Calculated properties

1. CuBa$_{2}$LiP$_{2}$ (space group P$\bar{6}$m2), point defect $\mathrm{Cd_{Li}}$, 1 in 4: HSE06 calculated largest gap near E$_{F}$ 0.499 eV
2. ordered In$_{0.2}$Ga$_{0.8}$P (space group I$\bar{4}$), point defect $\mathrm{Zn_{Ga}}$, 1 in 12: GAM calculated largest gap near E$_{F}$ 2.010 eV, calculated occupied-unoccupied gap 0.000 eV
3. PbLi$_{2}$GeCl$_{6}$ (space group R3), point defect $\mathrm{Na_{Li}}$ (site 1 of 2), 1 in 6: r²SCAN calculated largest gap near E$_{F}$ 4.113 eV, calculated occupied-unoccupied gap 4.113 eV
4. GaAl3Sb4 (space group Pm), Pb substituting for Ga, 1 in 4: r2SCAN+rVV10+SOC (remark: doubtful) calculated largest gap near E$_{F}$ 0.312 eV
5. ordered PbS$_{0.25}$Se$_{0.75}$ (space group P$\bar{1}$): HSE06 calculated largest gap near E$_{F}$ 0.812 eV, calculated occupied-unoccupied gap 0.812 eV
6. K2CuIrH6 (space group P-3m1): r2SCAN+D3(BJ)-ATM calculated largest gap near E$_{F}$ 2.038 eV, calculated occupied-unoccupied gap 2.038 eV
7. ZrAl$_{2}$PbO$_{6}$ (space group R3): DD-r2SCANH calculated largest gap near E$_{F}$ 5.094 eV, calculated occupied-unoccupied gap 5.094 eV
8. NbLaNaKO$_{5}$ (space group P4/nmm): r2SCAN+D3(BJ)-ATM calculated largest gap near E$_{F}$ 4.055 eV, calculated occupied-unoccupied gap 4.055 eV
9. Ga$_{4}$CaO$_{7}$ (space group C2/c), point defect $\mathrm{Zn_{Ga}}$ (site 2 of 2), 1 in 8: HSE06 calculated largest gap near E$_{F}$ 3.538 eV, calculated occupied-unoccupied gap 0.706 eV, total spin moment m$_{s}$ of the cell 1 μ_B, maximum local spin moment 0.410 μ_B
10. VS$_{2}$N$_{3}$Br$_{2}$ (space group P$\bar{1}$), neutral point defect $\mathrm{Xe_{i}}$, 32-atom cell: B1WC calculated largest gap near E$_{F}$ 1.673 eV, calculated occupied-unoccupied gap 1.673 eV
11. cubic spinel In$_{2}$CdO$_{4}$, point defect $\mathrm{Mo_{In}}$, 1 in 8: HSE06 (remark: doubtful: the moment doesn't fit the electron count, so bands are partly filled on this k-mesh) calculated largest gap near E$_{F}$ 2.125 eV, calculated occupied-unoccupied gap 0.000 eV, total spin moment m$_{s}$ of the cell 2.75 μ_B, maximum local spin moment 1.845 μ_B
12. SnGaIn$_{6}$P$_{6}$ (space group R3), far pair: PBEsol calculated largest gap near E$_{F}$ 0.409 eV, calculated occupied-unoccupied gap 0.000 eV
13. ordered NbAs$_{0.5}$P$_{0.5}$ (space group C2): HSE06 (remark: doubtful: the k-points may have missed a band edge, or a crossing of bands) calculated largest gap near E$_{F}$ 0.291 eV, calculated occupied-unoccupied gap 0.291 eV
14. ordered Mg$_{0.25}$Zn$_{0.75}$S$_{0.625}$Se$_{0.375}$ (space group P3m1): r2SCAN+SOC calculated largest gap near E$_{F}$ 1.976 eV, calculated occupied-unoccupied gap 1.976 eV
15. CaBaGe (space group Pnma), point defect $\mathrm{Na_{Ca}}$, 1 in 8: HSE06 calculated largest gap near E$_{F}$ 0.506 eV, calculated occupied-unoccupied gap 0.000 eV
16. beta-Y$_{2}$Si$_{2}$O$_{7}$ (space group C2/m): vdW-DF3-opt2 calculated largest gap near E$_{F}$ 4.721 eV, calculated occupied-unoccupied gap 4.721 eV
17. LiGaMn2O6 (space group R3): HSE06 calculated largest gap near E$_{F}$ 2.382 eV, calculated occupied-unoccupied gap 2.382 eV, maximum local spin moment 2.791 μ_B
18. CdAs$_{2}$ (space group I4$_{1}$22), point defect $\mathrm{Au_{As}}$, 1 in 16: SCAN+rVV10 calculated largest gap near E$_{F}$ 0.431 eV, calculated occupied-unoccupied gap 0.431 eV [measured: undoped CdAs2 (tetragonal, I4122): band gap = 1.0 eV]
19. CuLaO$_{3}$ (space group Ama2): WC calculated largest gap near E$_{F}$ 0.856 eV, calculated occupied-unoccupied gap 0.856 eV
20. ordered YOBr$_{0.5}$I$_{0.5}$ (space group P4mm), point defect $\mathrm{Te_{Br}}$, 1 in 4: evGW@r2SCAN calculated largest gap near E$_{F}$ 2.787 eV, calculated occupied-unoccupied gap 1.833 eV
21. ordered In$_{0.5}$Ga$_{0.5}$AlO$_{3}$ (space group R$\bar{3}$): r2SCAN+rVV10 calculated largest gap near E$_{F}$ 3.984 eV, calculated occupied-unoccupied gap 3.984 eV
22. Tl$_{5}$LaS$_{4}$ (space group P$\bar{1}$): GW (G0W0 from r2SCAN) calculated largest gap near E$_{F}$ 1.503 eV, calculated occupied-unoccupied gap 1.503 eV
23. ordered Mg$_{1.5}$Zn$_{0.5}$SnO$_{3}$ (space group Pm), neutral point defect $\mathrm{Vac_{O}}$ (next to 1 Mg and 3 Sn), 24-atom cell: evGW@r2SCAN calculated largest gap near E$_{F}$ 1.180 eV, calculated occupied-unoccupied gap 1.180 eV
24. LN-type SnZnO$_{3}$, point defect $\mathrm{Nb_{Sn}}$, 12.5% Nb: HSE06 (remark: doubtful: a missing or small moment may come from starting with too little spin, or none) calculated largest gap near E$_{F}$ 3.199 eV [measured: undoped SnZnO3 (R3c): band gap = 3.4 eV]